According to r2SCAN+U shifted to the HSE06 gap, FeO<sub>11</sub>P<sub>3</sub> in No. 15 has an energy at which direct absorption first reaches 1 per micrometre of 4.05 eV, a calculated absorption onset energy minus bandgap of 0.01 eV, an energy at which direct absorption first reaches 10 per micrometre of 4.87 eV, an α<sub>dir</sub>(589 nm) of 0.00 per μm and an ideal PCE at 0.5 μm absorber thickness (direct transitions only) of 0.0 %.
At the r2SCAN+rVV10 shifted to the HSE06 gap level, Cs<sub>2</sub>I<sub>4</sub>Sr in No. 12 shows an energy at which direct absorption first reaches 1 per micrometre of 4.85 eV, a calculated absorption onset energy minus bandgap of 0.37 eV, an energy at which direct absorption first reaches 10 per micrometre of 5.50 eV, an α<sub>dir</sub>(589 nm) of 0.00 per μm and an ideal PCE at 0.5 μm absorber thickness (direct transitions only) of 0.0 %.
According to r2SCAN+rVV10 shifted to the HSE06 gap, KLiMgBr4 in P21/m has an energy at which direct absorption first reaches 1 per micrometre of 5.35 eV, a calculated absorption onset energy minus bandgap of 0.16 eV, an energy at which direct absorption first reaches 10 per micrometre of 6.29 eV, an α<sub>dir</sub>(589 nm) of 0.00 per μm and an ideal PCE at 0.5 μm absorber thickness (direct transitions only) of 0.0 %.
According to r2SCAN shifted to the HSE06 gap, Bi<sub>3</sub>O<sub>12</sub>Ti<sub>3</sub>Y in No. 7 has an energy at which direct absorption first reaches 1 per micrometre of 4.44 eV, a calculated absorption onset energy minus bandgap of 0.55 eV, an energy at which direct absorption first reaches 10 per micrometre of 4.72 eV, an α<sub>dir</sub>(589 nm) of 0.00 per μm and an ideal PCE at 0.5 μm absorber thickness (direct transitions only) of 0.0 %.
According to r2SCAN shifted to the HSE06 gap, MgS<sub>5</sub>Zn<sub>4</sub> in No. 156 has an energy at which direct absorption first reaches 1 per micrometre of 3.52 eV, a calculated absorption onset energy minus bandgap of 0.07 eV, an energy at which direct absorption first reaches 10 per micrometre of 4.79 eV, an α<sub>dir</sub>(589 nm) of 0.00 per μm and an ideal PCE at 0.5 μm absorber thickness (direct transitions only) of 1.2 %.
According to r2SCAN+rVV10 shifted to the HSE06 gap, Na2Si2Se5 in Cmcm has an energy at which direct absorption first reaches 1 per micrometre of 3.74 eV, a calculated absorption onset energy minus bandgap of 0.24 eV, an energy at which direct absorption first reaches 10 per micrometre of 4.17 eV, an α<sub>dir</sub>(589 nm) of 0.00 per μm and an ideal PCE at 0.5 μm absorber thickness (direct transitions only) of 0.5 %.
At the r2SCAN+rVV10 shifted to the HSE06 gap level, Cs<sub>2</sub>FRbSe in No. 123 shows an energy at which direct absorption first reaches 1 per micrometre of 2.92 eV, a calculated absorption onset energy minus bandgap of 0.16 eV, an energy at which direct absorption first reaches 10 per micrometre of 3.79 eV, an α<sub>dir</sub>(589 nm) of 0.00 per μm and an ideal PCE at 0.5 μm absorber thickness (direct transitions only) of 5.3 %.
At the r2SCAN shifted to the HSE06 gap level, K2PbCr2O8 in R-3m shows an energy at which direct absorption first reaches 1 per micrometre of 3.70 eV, a calculated absorption onset energy minus bandgap of 0.08 eV, an energy at which direct absorption first reaches 10 per micrometre of 3.84 eV, an α<sub>dir</sub>(589 nm) of 0.00 per μm and an ideal PCE at 0.5 μm absorber thickness (direct transitions only) of 0.5 %.
At the r2SCAN shifted to the HSE06 gap level, As<sub>2</sub>O<sub>7</sub>RbRh in No. 2 shows an energy at which direct absorption first reaches 1 per micrometre of 3.57 eV, a calculated absorption onset energy minus bandgap of 0.23 eV, an energy at which direct absorption first reaches 10 per micrometre of 3.87 eV, an α<sub>dir</sub>(589 nm) of 0.00 per μm and an ideal PCE at 0.5 μm absorber thickness (direct transitions only) of 1.0 %.
According to r2SCAN+U shifted to the HSE06 gap, F<sub>7</sub>KNi<sub>2</sub>Tl<sub>2</sub> in No. 139 has an energy at which direct absorption first reaches 1 per micrometre of 4.89 eV, a calculated absorption onset energy minus bandgap of 0.00 eV, an energy at which direct absorption first reaches 10 per micrometre of 5.00 eV, an α<sub>dir</sub>(589 nm) of 0.00 per μm and an ideal PCE at 0.5 μm absorber thickness (direct transitions only) of 0.0 %.
According to r2SCAN+U+rVV10 shifted to the HSE06 gap, AgCl<sub>6</sub>CrCs<sub>2</sub> in No. 164 has an energy at which direct absorption first reaches 1 per micrometre of 3.18 eV, a calculated absorption onset energy minus bandgap of 0.07 eV, an energy at which direct absorption first reaches 10 per micrometre of 4.50 eV, an α<sub>dir</sub>(589 nm) of 0.00 per μm and an ideal PCE at 0.5 μm absorber thickness (direct transitions only) of 1.9 %.
According to r2SCAN+rVV10 shifted to the HSE06 gap, RbLiPbO2 in C2/m has an energy at which direct absorption first reaches 1 per micrometre of 3.60 eV, a calculated absorption onset energy minus bandgap of 0.25 eV, an energy at which direct absorption first reaches 10 per micrometre of 3.93 eV, an α<sub>dir</sub>(589 nm) of 0.00 per μm and an ideal PCE at 0.5 μm absorber thickness (direct transitions only) of 0.8 %.
According to r2SCAN shifted to the HSE06 gap, AmBa<sub>2</sub>O<sub>6</sub>Ta in No. 12 has an energy at which direct absorption first reaches 1 per micrometre of 3.16 eV, a calculated absorption onset energy minus bandgap of 0.21 eV, an energy at which direct absorption first reaches 10 per micrometre of 3.16 eV, an α<sub>dir</sub>(589 nm) of 0.00 per μm and an ideal PCE at 0.5 μm absorber thickness (direct transitions only) of 2.0 %.
At the r2SCAN shifted to the HSE06 gap level, Nd2Zr2O5S2 in I4/mmm (remark: 4f levels left out) shows an energy at which direct absorption first reaches 1 per micrometre of 3.74 eV, a calculated absorption onset energy minus bandgap of 0.42 eV, an energy at which direct absorption first reaches 10 per micrometre of 4.98 eV, an α<sub>dir</sub>(589 nm) of 0.00 per μm and an ideal PCE at 0.5 μm absorber thickness (direct transitions only) of 1.3 %.
According to r2SCAN+rVV10 shifted to the HSE06 gap, CsSrIrCl6 in P312 has an energy at which direct absorption first reaches 1 per micrometre of 3.91 eV, a calculated absorption onset energy minus bandgap of 0.08 eV, an energy at which direct absorption first reaches 10 per micrometre of 5.81 eV, an α<sub>dir</sub>(589 nm) of 0.00 per μm and an ideal PCE at 0.5 μm absorber thickness (direct transitions only) of 0.1 %.
According to r2SCAN shifted to the HSE06 gap, clinoatacamite ClCu<sub>2</sub>H<sub>3</sub>O<sub>3</sub> has an energy at which direct absorption first reaches 1 per micrometre of 3.88 eV, a calculated absorption onset energy minus bandgap of 0.04 eV, an energy at which direct absorption first reaches 10 per micrometre of 4.22 eV, an α<sub>dir</sub>(589 nm) of 0.00 per μm and an ideal PCE at 0.5 μm absorber thickness (direct transitions only) of 0.1 %.